Calculated properties

[vdW-DF2] Sc5SiSe5 (C2/m): density of states N(E) averaged over approximately EF ± 0.4 eV = 0.273 states/eV per atom
[DFT (PBEsol)] V2MoO6 (P42/mnm), (001) surface, 12.3 Å film: density of states N(E) averaged over approximately EF ± 0.2 eV = 0.617 states/eV per atom, DOS spin polarization near EF = 21.24 %, largest single-site spin moment (m_max) = 0.816 Bohr magnetons
[DFT (r2SCAN)] trigonal NbW3Mo2C3 (P3m1, No. 156), neutral vacancy on the Mo sublattice (site 1 of 2), 36-site supercell: mean outward relaxation of the nearest neighbours around the defect = -0.010 Å, largest displacement of a host atom = 0.074 Å
[DFT (r2SCAN)] orthorhombic Ta5Pt3 (Cmmm, No. 65): theoretical energy gap = 0.00 eV
[DFT (r2SCAN)] monoclinic Pb4AsI5 (C2/m, No. 12), (010) facet, thickness t = 8.9 Å: theoretical energy gap = 1.65 eV
[DFT (PBEsol)] orthorhombic MoCo2 (Cmcm, No. 63), (001) facet, thickness t = 8.2 Å: workfunction = 4.95 eV
[SOGGA11] triclinic YMnGeO5 (P-1, No. 2), Al substitutional on Ge, 1 out of 4 (remark: doubtful: it includes the strain energy of another functional's geometry): substitution energy E_sub = -2.86 eV
[r2SCAN+D3(BJ)-ATM] RbICl (P-1), (100) surface, 13.7 Å film: surface energy σ = 0.23 J/m²
[DFT (PBEsol)] trigonal YSc3In2N6 (P-3m1, No. 164), neutral vacancy on the N sublattice (next to 3 In and 3 Sc), 36-atom host supercell, chemical potentials taken from the elemental phases: formation enthalpy = 2.08 eV
[rev-vdW-DF2] tetragonal BaGa3Al (I4mm, No. 107), (100) facet, thickness t = 6.8 Å (remark: doubtful: it includes the strain energy of another functional's geometry): surface energy σ = 0.82 J/m²
[hybrid DFT (HSE06)] orthorhombic CaMnOS (Cmc21, No. 36), (100) facet, thickness t = 5.6 Å (remark: not the ground state): surface energy σ = 0.85 J/m²
[DFT (r2SCAN)] MgZnRhO4 (Imma): cell parameter a = 5.894 Å, unit-cell parameter b = 6.085 Å, cell parameter along the c axis = 8.382 Å
[DFT (PBEsol)] CsCl-type FeSi, Sb substitutional on Fe, 1 out of 16: density of states N(E) averaged over approximately EF ± 0.4 eV = 0.631 states/eV per atom, DOS spin polarization near EF = 16.17 %, total magnetic moment per cell = 1.773 Bohr magnetons, largest single-site spin moment (m_max) = 0.271 Bohr magnetons
[hybrid DFT (HSE06)] trigonal CdHgS2 (P3m1, No. 156), (11-20) facet, thickness t = 8.3 Å: theoretical direct gap Eg,dir = 2.252 eV
[r2SCAN+SOC] MgLaGa2Al (I-4m2), neutral La-on-Mg antisite, 25-atom cell: density of states N(E) averaged over approximately EF ± 0.4 eV = 0.455 states/eV per atom
[DFT (PBEsol)] cubic Co7Al (Fm-3m, No. 225), Rh substitutional on Co (next to 12 Co), 1 out of 28: density of states N(E) averaged over approximately EF ± 0.4 eV = 1.387 states/eV per atom, DOS spin polarization near EF = -45.25 %, total magnetic moment per cell = 36.38 Bohr magnetons, largest single-site spin moment (m_max) = 1.460 Bohr magnetons
[DFT (r2SCAN)] cubic antiperovskite Ca3GeO (Pm-3m, No. 221), Cl substitutional on O, 1 out of 8: cell parameter a = 4.775 Å, average distance from the dopant site to its 6 nearest neighbors = 2.574 Å, ΔV_atom/V_atom = 3.805 %
[DFT (r2SCAN)] monoclinic Mn3Rh2Se8 (C2/m, No. 12) (remark: not the ground state): theoretical energy gap = 0.00 eV
[PET-OMat-S (machine-learned potential)] monoclinic Na3Ag3Mn3Te5S (Cm, No. 8), dopants close together (remark: not the ground state): E_int of the pair (< 0 for attraction) = -0.217 eV
[rVV10] monoclinic In5Ga3Te2Se6 (Cm, No. 8), sheet, 1 ML: cleavage energy Ecl = 0.32 J/m²
[DFT (r2SCAN)] V3GaC (Cmcm): cell parameter a = 2.975 Å, unit-cell parameter b = 10.17 Å, cell parameter along the c axis = 7.943 Å, crystallographic density Dx = 6.481 g/cm^3, mean NN distance = 2.123 Å, mean interatomic distance between carbon and its 6 nearest neighbouring atoms = 2.014 Å
[DFT (r2SCAN)] monoclinic Pt2Ag (P21/m, No. 11): ΔHf = -0.01 eV/atom
[hybrid DFT (HSE06)] monoclinic Ga3AlP2As2 (Pm, No. 6), C substitutional on P (next to 4 Ga), 1 out of 8: theoretical widest band gap in the vicinity of the Fermi level = 1.836 eV, theoretical energy separation between the highest filled and lowest empty states = 0.000 eV
[RS-DDH] karrooite (MgTi2O5) (Cmcm, No. 63), Ag substitutional on Mg, 1 out of 6: theoretical energy separation between the highest filled and lowest empty states = 2.614 eV, total magnetic moment per cell = 1 Bohr magnetons, largest single-site spin moment (m_max) = 0.532 Bohr magnetons